Simulation summary

Formula & Symmetry & Case & Functional & Result \\
\hline
LaNbO3 & Pm-3m & - & vdW-DF-cx & D(E) averaged from about 0.2 eV below to about 0.2 eV above E$_{F}$ 0.498 states/eV per atom; Hill shear modulus 34.20 GPa; E$_{VRH}$ 97.06 GPa; elastic stiffness c11 367.9 GPa; elastic stiffness c12 115.0 GPa; elastic stiffness c44 8.11 GPa \\
antimony selenoiodide (SbSeI) & Pnma, No. 62 & +1% [100] uniaxial strain & PBE+D3(BJ) & largest I–ligand distance in the first coordination shell 3.150 Å; mean lateral strain ε$_{lat}$ -0.235 % \\
Ge$_{2}$PbSi$_{16}$Sn & Pm, No. 6 & +4.5% biaxial strain in (001), no Poisson relaxation & DFT-LDA & computed band gap 0.00 eV \\
BN$_{3}$Sc$_{2}$ & C2/m, No. 12 & - & DFT-LDA & mean B-site bond distance (CN = 6) 1.940 Å \\